Calculated properties

In$_2$O (Pn-3m, No. 224)
functional: revPBE
volume: 23.4 Å³ per atom

Ga4SbAs3 (I-42m)
functional: GFN1-xTB (tight binding)
volume: 25.3 Å³ per atom